DFT results

## Ni16TlGe15 (space group Pm)
r²SCAN results
enthalpy of formation: -0.22 eV/atom

## CuAlTe2 (space group I-42d), interstitial H
r2SCAN+rVV10 results
remark: in a cell of 8 atoms
excess volume of the cell with one added H atom over the pristine cell: -2.7 Å3

## TaAsO₄ (space group P2₁/c, No. 14)
HSE results
calculated VBM–CBM gap: 4.63 eV

## Al₃Zn₂Ir₄ (space group I4/mmm, No. 139), (001) facet
learned potential, on a structure that it relaxed and DFT didn't results
adsorption energy of CO predicted by a machine-learned interatomic potential on its own optimized structure, with no DFT optimization: -0.22 eV

## Bi₂Ge₃O₉ (space group P6₃/m, No. 176)
r2SCANh results
total magnetic moment per atom: 0.00 μ_B/atom

## AlYF₆ (space group R-3, No. 148)
r²SCAN results
total magnetic moment per atom: 0.00 μ_B/atom

## Sc3Co2C3 (space group I4/mmm), (001) surface, slab: large
r²SCAN results
H₂O adsorption energy using the regularized-restored SCAN (r²SCAN) functional: -0.77 eV
NH₃ adsorption energy using the regularized-restored SCAN (r²SCAN) functional: -0.84 eV
adsorption energy of H₂O relative to that of NH₃ at the r²SCAN level: 0.070 eV

## Al₂BaC₂ (space group P-3m1, No. 164)
HSE results
calculated VBM–CBM gap: 0.30 eV

## V₄C₃N (space group Pm-3m, No. 221)
r²SCAN results
B0: 299 GPa

## NaInGeSe4 (space group Pnma)
r2SCAN+rVV10 results
mass per unit volume: 4.63 g/cm3
signed distance to the hull of all other phases (positive above): 5 meV atom⁻¹
cohesive energy: 3.37 eV/atom

## Cs₃KTe₂O₆ (space group P-3m1, No. 164)
r2SCAN+rVV10 results
enthalpy of formation: -1.69 eV/atom

## Ag₃PS₄ (space group Pmn2₁, No. 31), (010) facet
r²SCAN results
surface energy: 0.18 J/m2

## La2Be2O5 (space group C2/c), (11-2) surface
r²SCAN results
ionization potential (IP): 5.63 eV

## BiGa₂₄In₈P₃₁ (space group R3m, No. 160)
r2SCANh results
volume: 21.7 Å³ per atom

## ThCu₂Cs₂S₄ (space group Pbam, No. 55)
HSE results
volume: 30.5 Å³ per atom

## Ba5Mo4SbO8F21 (space group P1)
HSE results
calculated VBM–CBM gap: 3.68 eV

## ZnRuNi₆ (space group I4₁/amd, No. 141)
r²SCAN results
enthalpy of formation: -0.02 eV/atom

## Ag2Nb2O7 (space group R3m), (10-11) surface
r²SCAN results
remark: perhaps lowered by a distortion
surface energy: 0.58 J/m2

## SrIr3Ge3 (space group I4/mmm), (001) surface
r²SCAN results
surface energy: 0.36 J/m2

## BiAlB₂O₆ (space group R-3c, No. 167)
r²SCAN results
total magnetic moment per atom: 0.00 μ_B/atom

## Cs2NdScTe4 (space group Pmma)
r²SCAN results
B0: 29 GPa

## NbCuO₄ (space group P2/c, No. 13)
HSE results
calculated VBM–CBM gap: 1.50 eV

## GaCo₃Zr₂ (space group P6₃/mmc, No. 194), (11-22) facet, no spin
GGA-PBEsol results
surface energy: 2.32 J/m2

## MnBa₂O₃ (space group Pnma, No. 62), (011) facet
RPBE results
DFT-RPBE adsorption energy E_ads of H: -0.02 eV